amorphous 5:1:3 indium-gallium-zinc oxide, O atom (bonded to 3 In; 2.99 Å from the defect) at interstitial H (charge -1; as H on metal; nearest metals Zn at 1.7 Å, In at 1.8 Å, Zn at 2.6 Å, Zn at 3.1 Å and Ga at 3.2 Å) by HSE06 on r2SCAN geometries (remark: such values missed their lab check; a learned potential made the glass; usually not the lowest form at this charge) => C_Q(¹⁷O) 5.33 MHz
a-InGaZnO4 (low density, 5.24 g/cc), O atom (bonded to 2 In and 1 Zn; to 2 In and 2 Zn without the defect; 3.67 Å from the defect) at an O vacancy (charge 0; the missing O was bonded to 2 In and 1 Zn; nearest metals In at 1.8 Å, Zn at 2.1 Å, In at 2.5 Å, Ga at 3.1 Å and Ga at 3.6 Å) by r2SCAN meta-GGA (remark: such values missed their lab check; a learned potential made the glass) => C_Q(¹⁷O) 4.05 MHz, asymmetry parameter η of the electric field gradient tensor 0.61
amorphous In-Ga-Zn oxide (In:Ga:Zn = 2:3:1), O atom (bonded to 3 Ga; 2.74 Å from the defect) at an O vacancy holding one H (charge -1; as H on metal; the missing O was bonded to 1 In and 2 Ga; nearest metals Ga at 1.6 Å, Ga at 2.2 Å, In at 2.5 Å, Ga at 2.7 Å and Ga at 3.5 Å) by r2SCAN meta-GGA (remark: such values missed their lab check; a learned potential made the glass; it may ionize in a larger cell; metals trap two of the electrons, and in HSE06 such forms are almost never as stable as charge +1) => C_Q(¹⁷O) 5.01 MHz, asymmetry parameter η of the electric field gradient tensor 0.52
Ga2O3 in the amorphous phase, O atom (bonded to 3 Ga; 2.81 Å from the defect) at interstitial H (charge -1; as a hydroxyl; nearest metals Ga at 2.2 Å, Ga at 2.7 Å, Ga at 3.0 Å, Ga at 3.2 Å and Ga at 3.3 Å) by r2SCAN meta-GGA (remark: such values missed their lab check; a learned potential made the glass; metals trap two of the electrons, and in HSE06 such forms are almost never as stable as charge +1; includes a lasting rearrangement of the glass) => C_Q(¹⁷O) 6.51 MHz, asymmetry parameter η of the electric field gradient tensor 0.38
amorphous In-Ga-Zn oxide (In:Ga:Zn = 4:1:1), O atom (bonded to 3 In and 1 Zn; 3.91 Å from the defect) at interstitial H (charge -1; as a hydroxyl; nearest metals Zn at 2.5 Å, In at 2.8 Å, In at 2.8 Å, Ga at 3.0 Å and Ga at 3.1 Å) by LAK on r2SCAN geometries (remark: such values missed their lab check; a learned potential made the glass; it may ionize in a larger cell; metals trap two of the electrons, and in HSE06 such forms are almost never as stable as charge +1) => C_Q(¹⁷O) -2.11 MHz
amorphous indium gallium oxide with an atomic In:Ga ratio of 1:1, O atom (bonded to 2 In and 1 Ga; 2.68 Å from the defect) at interstitial H (charge -1; as a hydroxyl; nearest metals Ga at 2.4 Å, Ga at 2.5 Å, In at 2.7 Å, In at 2.7 Å and Ga at 2.7 Å) by HSE06 on r2SCAN geometries (remark: such values missed their lab check; a learned potential made the glass; metals trap two of the electrons, and in HSE06 such forms are almost never as stable as charge +1; includes a lasting rearrangement of the glass) => C_Q(¹⁷O) 4.72 MHz
amorphous indium zinc oxide with an atomic In:Zn ratio of 1:3, O atom (bonded to 2 In and 2 Zn; to 2 In and 3 Zn without the defect; 2.79 Å from the defect) at an O vacancy holding one H (charge -1; as H on metal; the missing O was bonded to 2 In and 2 Zn; nearest metals Zn at 1.8 Å, In at 2.0 Å, In at 2.3 Å, Zn at 2.4 Å and Zn at 3.3 Å) by LAK on r2SCAN geometries (remark: such values missed their lab check; a learned potential made the glass; it may ionize in a larger cell; metals trap two of the electrons, and in HSE06 such forms are almost never as stable as charge +1) => C_Q(¹⁷O) -1.96 MHz
amorphous indium zinc oxide with an atomic In:Zn ratio of 5:1, O atom (bonded to 1 In and 2 Zn at 1.93 to 2.07 Å), pristine, quenched model 2 by LAK on r2SCAN geometries (remark: such values missed their lab check; a learned potential made the glass) => C_Q(¹⁷O) 3.20 MHz
amorphous 10:1:1 indium-gallium-zinc oxide, O atom (bonded to 4 In; 3.75 Å from the defect) at an O vacancy (charge +2; the missing O was bonded to 4 In; nearest metals In at 2.3 Å, In at 2.4 Å, In at 2.4 Å, In at 2.8 Å and In at 3.4 Å) by HSE06 on r2SCAN geometries (remark: such values missed their lab check; a learned potential made the glass) => C_Q(¹⁷O) 2.38 MHz
amorphous 1:3:2 indium-gallium-zinc oxide, O atom (bonded to 1 In and 2 Ga at 1.84 to 2.12 Å), pristine, quenched model 2 by HSE06 on r2SCAN geometries (remark: such values missed their lab check; a learned potential made the glass) => C_Q(¹⁷O) 5.88 MHz
amorphous Ga-Zn oxide (Ga:Zn = 2:1), O atom (bonded to 2 Ga and 1 Zn; 3.46 Å from the defect) at an O vacancy (charge 0; the missing O was bonded to 3 Ga; nearest metals Ga at 1.4 Å, Ga at 1.6 Å, Ga at 2.3 Å, Zn at 3.2 Å and Ga at 3.3 Å) by r2SCAN meta-GGA (remark: such values missed their lab check; a learned potential made the glass) => C_Q(¹⁷O) 4.07 MHz, asymmetry parameter η of the electric field gradient tensor 0.85
amorphous indium gallium oxide with an atomic In:Ga ratio of 1:5, O atom (bonded to 3 In; 3.94 Å from the defect) at interstitial H (charge +1; as a hydroxyl; nearest metals Ga at 2.5 Å, Ga at 2.5 Å, Ga at 2.7 Å, Ga at 2.8 Å and Ga at 3.1 Å) by LAK on r2SCAN geometries (remark: such values missed their lab check; a learned potential made the glass) => C_Q(¹⁷O) 5.28 MHz